Calculations on trigonal Mn2FeNi9 (P-3m1, #164) with DFT-HSE06 yield a calculated E_gap of 0.00 eV.
Calculations on Sr2ZnO2Br2 (C2/m) with DFT-HSE06 yield a calculated E_gap of 5.09 eV.